Calculated properties

## ZrO2 (polar orthorhombic Pca2₁) doped with Nd on 6.25% of the cation sublattice and charge-balanced by vacancies on 1.56% of O sites, (001) film, in-plane biaxial strain -2%, a single quasi-random Zr30Nd2O63 configuration
DFT (r2SCAN) results
remark: not checked against measurements
tr(ε^S)/3 (static, relative): 25.3
out-of-plane static relative permittivity of the film, strain-clamped: 29.5
tr(ε∞)/3: 4.99
εa at fixed strain (static, long axis): 21.0
static dielectric constant along b at fixed strain: 25.3
ε33^S (static, polar axis c): 29.5

## arsenic dangling bond backed by two Ga atoms and one As atom, near an Al2O3/GaAs(001) (As-terminated) interface, 1.2 Å into the GaAs from interface 1, the upper As-terminated (001) face of GaAs against Al2O3, total charge 0, reaction: As• + H2O → As-OH + H
hybrid DFT (HSE06) results
remark: one path at one site in one model; the released atom ends up bonded, not free; not checked against measurements
energy barrier from the initial state to the transition state: 0.99 eV
energy of the transition state relative to the final state: 1.03 eV
energy of reaction (final minus initial state): -0.04 eV

## dissociation of adsorbed CH2CC into adsorbed CH2 and C2 on the Al-terminated Ni2Al3(10-11) surface
harmonic transition-state theory on optB88-vdW//rev-vdW-DF2 results
remark: the same calculation in rev-vdW-DF2 missed its lab check on barriers
log10 of the forward rate constant in s⁻¹ at 200 °C: 0.8
log10 of the forward rate constant in s⁻¹ at 300 °C: 3.0
log10 of the forward rate constant in s⁻¹ at 400 °C: 4.5
log10 of the reverse rate constant in s⁻¹ at 300 °C, per site at unit coverages: 3.1

## bare anatase TiO2(101), reaction SiCl3* → SiCl2* + Cl* (further dissociation; following Si2Cl6 → SiCl3* + SiCl3*; the grafted Si is bonded to one O of the surface; SiCl3 = trichlorosilyl), 1.16 nm² cell
r2SCAN+rVV10 results
remark: not checked against measurements; other bonds change too
activation barrier relative to the start of the reaction pathway: 1.61 eV
ΔE‡_rev: 1.68 eV